rev-vdW-DF2 gives the reaction AlH2(EtCp)* → AlH2* + (EtCp)* on Al/Ru-terminated RuAl(110) (remark: close to its periodic image, so may depend on the cell's size; the barrier may be too low, as DFT didn't follow the whole path) an aluminum-carbon distance in the activated complex (bond being broken) of 3.53 Å, a ν_imag of the transition state (magnitude, slab frozen) of 51 cm⁻¹, a q_Bader(ads) at the TS of -0.69 e and a ZPE correction to Ea,fwd of -0.03 eV.